First-principles data

HSE06 predicts that NbCr$_2$C$_2$ in R-3m (remark: without LO-TO splitting) has a highest optical phonon frequency at Γ of 624 cm⁻¹.
SevenNet-0 (machine-learned potential) gives Mg$_2$Zn$_3$Se$_4$Te in Imm2 (at a pressure of 6 GPa) an atomic volume of 23.7 Å³ per atom.
SevenNet-l3i5 (machine-learned potential) predicts that NaLa$_2$C$_3$O$_9$F in P-6m2 has a c$_{44}$ of 21.21 GPa, a Voigt-Reuss-Hill Poisson ratio ν$_{VRH}$ of 0.333, a v$_L$ (polycrystal) of 5.576 km s⁻¹, a transverse elastic wave velocity in the polycrystal of 2.789 km s⁻¹ and an elastic Debye temperature θ$_D$ of 401.4 K.
r²SCAN+D3(BJ) gives H$_2$SeCl in P1 (at a pressure of 2 GPa) a theoretical bandgap of 3.02 eV.
r2SCAN gives Pt$_3$STe$_5$ in R3 (remark: doubtful: it includes the strain energy of another functional's geometry) a formation energy of -0.41 eV/atom.
HSE06 gives CoFePt$_2$ in I-4m2 (remark: not the ground state; without LO-TO splitting) a highest optical phonon frequency at Γ of 225 cm⁻¹.
MS2 predicts that TiAuZnAl in Pmmm has an atomic volume of 15.5 Å³ per atom.
r2SCAN predicts that Hf2CAs in P63/mmc has a basal-plane ρ$_e$-ph at 300 K of 25.61 μΩ-cm, a phonon-limited electrical resistivity ρ$_c$ at 300 K of 93.58 μΩ-cm, an electron-phonon coupling strength λ of 0.601 and an electronic mean free path ℓ at 300 K of 4.262 nm.
PBEsol predicts that CaAgZnSi$_2$ in I-4m2 (remark: without LO-TO splitting) has a highest optical phonon frequency at Γ of 456 cm⁻¹.
vdW-DF3-opt1 predicts that MgCuP in P-62m has an atomic volume of 14.5 Å³ per atom.
PBEsol predicts that Cd$_5$HgSe$_4$Te$_2$ in P3m1 has a c$_{44}$ of 11.85 GPa, a Voigt-Reuss-Hill Poisson ratio ν$_{VRH}$ of 0.367, a v$_L$ (polycrystal) of 3.275 km s⁻¹, a transverse elastic wave velocity in the polycrystal of 1.502 km s⁻¹ and an elastic Debye temperature θ$_D$ of 161.8 K.
WC predicts that HfAuAl in F-43m has an electron effective mass of 0.32 m_e.
rVV10 gives MgTi$_5$ in P-6m2 a theoretical bandgap of 0.00 eV.
PBEsol gives SnPb$_3$C$_2$Ge$_2$ in Pmm2 ((001) plane strained biaxially by +0.8%) an atomic volume of 24.1 Å³ per atom.
r2SCAN gives Pb$_5$SnTe$_6$ in C2/m ((100) plane strained biaxially by +2.25%) an elastic strain energy of 6.608 meV per atom and a ⟨σ$_∥$⟩ (tension positive) of 1.339 GPa.
r2SCAN predicts that PtPdNi2Si2 in P4mm (+0.8% uniaxial strain along [001]) has an intrinsic resistivity at 300 K of 11.5 μΩ-cm.
r2SCAN gives SbTeSe$_4$ in P2/m a formation energy of -0.04 eV/atom.
vdW-DF-cx gives MgY$_2$O$_4$ in Cmcm a directional harmonic mean hole mass ⟨1/m$_h$*⟩⁻¹ of 1.087 m_e.
r2SCAN gives NbV$_2$In$_3$ in C2/m a DOS within ~0.2 eV of E$_F$ of 0.769 states/eV per atom.
HSE06 gives SrCa$_3$Zn$_2$ in P4mm an incompressibility of 23 GPa.
PBEsol predicts that SrZn2P2 in I4/mmm has a c$_{44}$ of 9.52 GPa, a Voigt-Reuss-Hill Poisson ratio ν$_{VRH}$ of 0.335, a v$_L$ (polycrystal) of 4.463 km s⁻¹, a transverse elastic wave velocity in the polycrystal of 2.221 km s⁻¹ and an elastic Debye temperature θ$_D$ of 276.8 K.
r2SCAN gives BaMgAg in P-6m2 a (ρλ)_ab of 16.93 10⁻¹⁶ Ω m² and a c-axis resistivity scaling figure of merit (ρ$_{0λ}$) of 25.12 10⁻¹⁶ Ω m².
MS1 gives TaAu$_5$ in C2/m a DOS within ~0.2 eV of E$_F$ of 0.427 states/eV per atom.
LDA predicts that VWCN in P3m1 has a DOS within ~0.2 eV of E$_F$ of 0.233 states/eV per atom and an average electron speed at the Fermi level of 2.680 10⁵ m/s.